First-principles data

Within PET-OMat-S (machine-learned potential), CuZnS4 [P21/c] is found to have a lowest optical phonon at the zone centre (negative if imaginary) of 77.46 cm⁻¹. LaY2 [#187] was studied in PET-OMat-S (machine-learned potential), where its lowest optical phonon at the zone centre (negative if imaginary) equals 31.55 cm⁻¹. Within PBEsol, GaAlPSb [#156] is found to have a lowest optical phonon at the zone centre (negative if imaginary) of 51.95 cm⁻¹. Hf2TiMoC4 [#12] was studied in PET-OMat-S (machine-learned potential), where its lowest optical phonon at the zone centre (negative if imaginary) equals 129.3 cm⁻¹. Al2PAs [#166] was studied in MACE-MPA-0 (machine-learned potential), where its lowest optical phonon at the zone centre (negative if imaginary) equals 113.8 cm⁻¹. Pb4S2SeTe [#160] was studied in PBE, where its lowest optical phonon at the zone centre (negative if imaginary) equals 16.31 cm⁻¹. Y2ScGaN4 [R3m] was studied in PBEsol, where its lowest optical phonon at the zone centre (negative if imaginary) equals 77.45 cm⁻¹. Within r2SCAN+D3(BJ), MgGeN2 [#156] is found to have a lowest optical phonon at the zone centre (negative if imaginary) of 164.6 cm⁻¹. Nb2CrMnP2 [#31] was studied in MACE-MPA-0 (machine-learned potential), where its lowest optical phonon at the zone centre (negative if imaginary) equals 136.2 cm⁻¹. Within PBE, Na3Ag2F5 [#71] is found to have a lowest optical phonon at the zone centre (negative if imaginary) of 58.86 cm⁻¹. Within PET-MAD-S 1.6 (machine-learned potential), In2GaAl2Sb5 [#160] is found to have a lowest optical phonon at the zone centre (negative if imaginary) of 28.86 cm⁻¹. Within PBEsol+D3(BJ), LaAgF4 [R-3m] is found to have a lowest optical phonon at the zone centre (negative if imaginary) of 46.18 cm⁻¹. Within PBE, YAgF4 [#166] is found to have a lowest optical phonon at the zone centre (negative if imaginary) of 58.96 cm⁻¹. Al3N2P [#44] was studied in PBE, where its lowest optical phonon at the zone centre (negative if imaginary) equals 183.1 cm⁻¹. Ti2N2O [#9] was studied in MACE-MPA-0 (machine-learned potential), where its lowest optical phonon at the zone centre (negative if imaginary) equals 173.5 cm⁻¹. Within MACE-MPA-0 (machine-learned potential), Hf3WO8 [Cmmm] is found to have a lowest optical phonon at the zone centre (negative if imaginary) of 87.33 cm⁻¹.